Simulation summary

| compound | method | energy from the start [eV] |
|---|---|---|
| Si: the Si(001) surface with 4 O added, structure c4e40f | PBEsol | -1.84 |